compound & space group & system & measured & theory & result \\
\hline
Ni$_{3}$Ba$_{3}$As$_{4}$ & P$\bar{6}$2m, No. 189 & - & - & r²SCAN & mass density 5.66 g/cm3; energy relative to competing phases 228 meV/atom; cohesion energy 3.84 eV per atom; DOS at the Fermi level 0.28 per eV per atom \\
ScGeF7 & P21 & - & - & r²SCAN+rVV10 & mass density 3.96 g/cm3; cohesion energy 5.00 eV per atom \\
SrIr2O5 & C2/m & - & - & r²SCAN & mass density 9.67 g/cm3; energy relative to competing phases 106 meV/atom; cohesion energy 5.18 eV per atom; DOS at the Fermi level 0.37 per eV per atom \\
Ba4As2Te & Cc & - & - & r²SCAN+rVV10 & mass density 5.35 g/cm3; energy relative to competing phases -44 meV/atom; cohesion energy 4.12 eV per atom \\
Cr$_{2}$Ge & Cmcm, No. 63 & - & - & r²SCAN & mass density 6.40 g/cm3; cohesion energy 3.59 eV per atom; DOS at the Fermi level 0.356 per eV per atom \\
RuZn$_{3}$O$_{5}$ & Pnma, No. 62 & - & - & r²SCAN & mass density 5.98 g/cm3; energy relative to competing phases 77 meV/atom; cohesion energy 4.18 eV per atom \\
Li4Ba2Fe2Al2As5P & Pmm2 & - & - & r²SCAN & mass density 4.50 g/cm3; cohesion energy 3.64 eV per atom \\
B-tantalum(V) oxide & - & spin-unpolarized & Ta2O5 (phase not stated): cohesive energy = 7.16 eV per atom (atomization enthalpy at 298 K, from measured heats, thermochemical cycle); Ta2O5 (rhombic): density = 8.2 g/cm³ & r²SCAN+rVV10 & mass density 8.87 g/cm3; cohesion energy 7.55 eV per atom \\